DFT results

ωB97M-V//ωB97X-D3(BJ) gives the gas-phase dissociation AlHMe⁻ → AlMe + H⁻ (remark: not checked against measurements) a dissociation energy at 0 K of 2.04 eV.
r2SCAN gives the W_Ga defect in β-Ga₂O₃ (#12) (on the 4i site with 6 O neighbours at a mean 2.00 Å) a Bader charge of the W atom (defect charge +3) of 3.20 e, a Bader charge of the W atom (defect charge +2) of 2.85 e, a Bader charge of the W atom (defect charge +1) of 2.46 e and a Bader charge of the W atom (defect charge 0) of 2.00 e.